Calculated properties

We ran B2GP-PLYP-D3(BJ)//ωB97X-D3(BJ) on the gas-phase dissociative electron attachment e⁻ + ReO2F2 → ReOF2⁻ + O (remark: not checked against measurements; a ground state's spin is unsure) and found that its thermochemical threshold energy at 0 K is 4.28 eV.
We ran a collision-limit estimate on ωB97M-V//PBE0-D3(BJ) on the gas-phase reaction PH2(hmds) → PH2 + hmds (hmds: bis(trimethylsilyl)amido) (remark: not checked against measurements) and found that its log10 of an upper bound on the high-pressure rate constant in s⁻¹ (200 °C) is -17.7, its log10 of an upper bound on the high-pressure rate constant in s⁻¹ (300 °C) is -11.2 and its log10 of an upper bound on the high-pressure rate constant in s⁻¹ (400 °C) is -6.6.
We ran DFT (r2SCAN) on Bi at the coincidence interface of Cu(111) with N-terminated WC-type TaN(0001) (one solute atom per 0.66 nm², matched at 4:3 surface cells, rotated by 30°, TaN strained by -0.6% and -0.6%) (remark: this method missed its lab check; an idealized interface, with no sites tried inside the TaN; the fracture surfaces are metastable) and found that its Rice-Wang change in the work of separation per solute atom (negative if embrittling) (solute on the TaN fracture surface) is -2.97 eV and its change in the work of separation per area (solute on the TaN fracture surface) is -0.72 J/m².
We ran HSE06 on r2SCAN geometries on an O atom (bonded to 1 In and 2 Ga; 3.00 Å from the defect) at an O vacancy (charge 0; the missing O was bonded to 1 In, 1 Ga and 2 Zn; nearest metals Ga at 1.4 Å, Zn at 1.4 Å, In at 2.5 Å, Zn at 2.7 Å and Zn at 3.4 Å) in a-InGaZnO (In:Ga:Zn = 1:3:2) (remark: such values missed their lab check; a learned potential made the glass) and found that its quadrupole coupling C_Q of ¹⁷O is 6.10 MHz.
When a regular Si-Si bond with added F near the interface of nitrided SiO2 on Si(001) (1.2 Å into the Si from interface 1) is calculated with hybrid DFT (HSE06) (remark: one site in one model; the defect moves or rebonds away from this site; not checked against measurements), the binding energy (positive if bound) relative to a free F atom (charge 0 before and after) is 3.78 eV.
When one oxygen atom introduced into the amorphous Ta2N structure (in one cell, at the most stable site, with nearby atoms Ta 2.07, Ta 2.13, Ta 2.27, Ta 2.30 Å away, without zero-point energy) is calculated with PBEsol on rescaled r2SCAN geometries (remark: not checked against measurements; the glass itself settled at a site, which makes this unsure; a most stable site has a host atom moved to another place, and a lower one may have been missed; a learned potential made the glass), the solution energy at the most stable site (per atom, from triplet O2 gas) is -4.28 eV.
We ran r2SCAN+rVV10 on one H2 molecule in phosphosilicate glass with one P to eight Si (modelled as Si32P4O74) (at one cell's lowest site, centred 2.94 Å from the nearest atom of the undisturbed glass, closest contact H to O 2.75 Å) (remark: not checked against measurements; the glass is a bond-switching model) and found that its solution energy (from the free gas, negative if bound) is -0.14 eV and its zero-point correction to the solution energy is 0.08 eV.
We ran a collision-limit estimate on CCSD(T)//PBE0-D3(BJ) on the gas-phase reaction ZnHMe → ZnH + Me (remark: not checked against measurements) and found that its log10 of an upper bound on the high-pressure rate constant in s⁻¹ (200 °C) is -17.9, its log10 of an upper bound on the high-pressure rate constant in s⁻¹ (300 °C) is -11.7 and its log10 of an upper bound on the high-pressure rate constant in s⁻¹ (400 °C) is -7.4.
We ran LAK on r2SCAN geometries on an O atom (bonded to 1 In, 1 Ga and 1 Zn; 2.76 Å from the defect) at interstitial H (charge +1; as a hydroxyl; nearest metals Zn at 2.4 Å, Zn at 2.4 Å, In at 2.7 Å, In at 3.4 Å and Ga at 3.5 Å) in a-InGaZnO (In:Ga:Zn = 2:2:1) (remark: such values missed their lab check; a learned potential made the glass) and found that its quadrupole coupling C_Q of ¹⁷O is 4.54 MHz.
When wurtzite AlN with Y on 8.33% of the cation sites ((0001) film at +3% biaxial strain, one quasi-random Al44Y4N48 cell) is calculated with r2SCAN+rVV10 (remark: this method missed its lab check), the electromechanical coupling kt² is 17.6 %.
We ran rev-vdW-DF2//r2SCAN+rVV10 on NO adsorbed on fluorinated monoclinic ZrO2(-111), with 18.0 F per nm² (coverage 0.75 per nm², intact) (remark: not checked against measurements; the surface is metastable, as it has a lower form) and found that its adsorption energy (negative if bound) is -0.37 eV.
When the gas-phase reaction Ni(EtCp)2 → Ni(EtCp)(CH3) + cyclo[C(CH2)CHCHCHCH] is calculated with transition-state theory on r2SCAN-D4//PBE0-D3(BJ) with Lindemann falloff (remark: the same calculation in ωB97M-V missed its lab check on main-group rates; the saddle lies below the separated products; a bond opens before this saddle, over an unknown barrier), the log10 of an upper bound on the rate constant in s⁻¹ (300 °C, in 100 Pa of N2) is -9.2.